Simulation summary

Al(CH3)Cl(ads) → AlCl(ads) + CH3(ads) on Al/Cu-terminated θ CuAl2(101) by optB88-vdW//rev-vdW-DF2 (remark: this method puts whole depositions too far uphill) → reaction energy (each species adsorbed separately) 0.16 eV